Simulation summary

We ran DD-PBE0 on HSE06 geometries on a vacancy–Mn defect pair (V_{Ga}–Mn_{Ga}) in wurtzite GaN [P6_3mc, no. 186] (charge 0, spin 5/2, about Cs symmetry, nucleus: Mn with 4 N at 1.72 to 1.98 Å, part of the defect and with the most spin) (remark: transition-metal guests' couplings missed their lab check; may be spin-contaminated; the orbital term is left out, and may be large) and found that its A_iso(⁵⁵Mn) is -59.7 MHz and its ⁵⁵Mn anisotropic hyperfine coupling b (A∥ = a + 2b) is -31.8 MHz.